Computed values

* AcCr3(BO3)4 (R32, no. 155): r2SCAN+U VB effective density of states at 300 K 3.9e+20 cm^-3, splitting between the top valence band and the next same-spin band 0.03 eV, absolute energy difference between the majority- and minority-spin VBMs 0.20 eV
* Rb2NaCrF6 (Fm-3m): r2SCAN+U VB effective density of states at 300 K 3.3e+21 cm^-3, splitting between the top valence band and the next same-spin band 0.00 eV, absolute energy difference between the majority- and minority-spin VBMs 2.19 eV
* Fr4USe4 (I-42m, no. 121): r2SCAN+rVV10 VB effective density of states at 300 K 1.4e+21 cm^-3, splitting between the top valence band and the next same-spin band 0.00 eV, absolute energy difference between the majority- and minority-spin VBMs 0.67 eV
* Ag2SnF7 (C2/c, no. 15): r2SCAN meta-GGA VB effective density of states at 300 K 4.3e+20 cm^-3, splitting between the top valence band and the next same-spin band 0.00 eV, absolute energy difference between the majority- and minority-spin VBMs 0.23 eV
* KIn2TiCl6 (P-1, no. 2): r2SCAN+U+rVV10 VB effective density of states at 300 K 7.4e+19 cm^-3, splitting between the top valence band and the next same-spin band 0.78 eV, absolute energy difference between the majority- and minority-spin VBMs 0.78 eV
* Mn5Ti(PO4)6 (P1): r2SCAN+U VB effective density of states at 300 K 8.8e+19 cm^-3, splitting between the top valence band and the next same-spin band 0.24 eV, absolute energy difference between the majority- and minority-spin VBMs 0.15 eV
* CH4O7P2Pu (P-1): r2SCAN+rVV10 VB effective density of states at 300 K 6.2e+20 cm^-3, splitting between the top valence band and the next same-spin band 0.00 eV, absolute energy difference between the majority- and minority-spin VBMs 0.73 eV
* Ti2V(PO4)3 (R-3c, no. 167): r2SCAN+U VB effective density of states at 300 K 2.4e+20 cm^-3, splitting between the top valence band and the next same-spin band 0.01 eV, absolute energy difference between the majority- and minority-spin VBMs 0.57 eV
* GdMoN3 (C2/c, no. 15): r2SCAN meta-GGA VB effective density of states at 300 K 1.7e+19 cm^-3, splitting between the top valence band and the next same-spin band 0.09 eV, absolute energy difference between the majority- and minority-spin VBMs 0.11 eV
* KScCrBr6 (C2/c, no. 15): r2SCAN+U+rVV10 VB effective density of states at 300 K 6e+20 cm^-3, splitting between the top valence band and the next same-spin band 0.00 eV, absolute energy difference between the majority- and minority-spin VBMs 1.76 eV
* Na4YPu3S8 (R-3m, no. 166): r2SCAN meta-GGA VB effective density of states at 300 K 1.7e+21 cm^-3, splitting between the top valence band and the next same-spin band 0.00 eV, absolute energy difference between the majority- and minority-spin VBMs 1.79 eV
* Mg7NiSi4O16 (P-1, no. 2): r2SCAN+U VB effective density of states at 300 K 3.2e+20 cm^-3, splitting between the top valence band and the next same-spin band 0.29 eV, absolute energy difference between the majority- and minority-spin VBMs 0.50 eV